As7BiSe12 (Pm, no. 6); r2SCANh (remark: doubtful: it includes the strain energy of another functional's geometry); mixing energy relative to Bi2Se3 and As2Se3 in the Pnma structure: 9.164 meV per atom